Calculated properties

We ran HSE06 on rhombohedral SnSb2Te4 (space group R-3m) and found that its calculated smallest valence-to-conduction band gap at the same k-point is 0.498 eV. We ran DD-RSH-CAM on rhombohedral AlSiSbN4 (space group R3) and found that its calculated smallest valence-to-conduction band gap at the same k-point is 4.241 eV. We ran r²SCAN on tetragonal MgZnGeSiAs4 (space group I-4) ([110] axis strained by +2.4%, remaining dimensions unchanged) and found that its calculated smallest valence-to-conduction band gap at the same k-point is 1.157 eV. We ran PBEsol on BaSrB2F10 (space group Imm2) and found that its calculated smallest valence-to-conduction band gap at the same k-point is 7.078 eV. When tetragonal CdInAlSe4 (space group I-4) (lattice fixed to that of MgInAlSe4) is calculated with CAM-B3LYP, the calculated smallest valence-to-conduction band gap at the same k-point is 4.876 eV. When tetragonal Ba3ZnAs2O (space group P4/mmm) is calculated with WC, the calculated smallest valence-to-conduction band gap at the same k-point is 0.302 eV. When trigonal InAlPAs (space group P3m1) is calculated with HSE06, the calculated smallest valence-to-conduction band gap at the same k-point is 1.604 eV and the directionally averaged hole effective mass (harmonic mean) is 0.237 m₀. We ran HSE06@PBE on a 2D slab of Sb4SSeTe4 (-2% uniaxial strain along the shortest lattice vector) and found that its calculated smallest valence-to-conduction band gap at the same k-point is 1.203 eV. We ran HSE06 on rhombohedral In2ScBN4 (space group R3m) and found that its calculated smallest valence-to-conduction band gap at the same k-point is 1.779 eV. When monoclinic C6Cl2N2S4 (space group P2_1/c) ((001) plane strained biaxially by -1.2%) is calculated with DD-PBE0, the calculated smallest valence-to-conduction band gap at the same k-point is 2.073 eV. We ran HSEsol on monoclinic Fr4NaAg3S4 (space group C2/m) (at a pressure of 4 GPa) and found that its calculated smallest valence-to-conduction band gap at the same k-point is 2.970 eV. When Bi2O3 (space group P31c) (-3.6% biaxial strain in the (0001) plane, other dimensions held) is calculated with DSH, the calculated smallest valence-to-conduction band gap at the same k-point is 2.357 eV. Experiment gives unstrained Bi2O3 (β, tetragonal, P-421c) a band gap of 2.58 eV. We ran SCAN on SnPtS4 (space group Imma) (on the lattice of SnPtSe4) and found that its calculated smallest valence-to-conduction band gap at the same k-point is 1.415 eV. When orthorhombic BeHgCdS3 (space group Imm2) is calculated with MGGAC, the calculated smallest valence-to-conduction band gap at the same k-point is 1.905 eV. When hexagonal GeC (space group P6_3/mmc) ([0001] axis strained uniaxially by -2.4%) is calculated with rev-vdW-DF2 (remark: doubtful: the gap is so narrow that the bands may be crossed or inverted), the calculated smallest valence-to-conduction band gap at the same k-point is 0.292 eV. When monoclinic B4PAsBiSb (space group Pm) is calculated with HSE06, the calculated smallest valence-to-conduction band gap at the same k-point is 0.973 eV.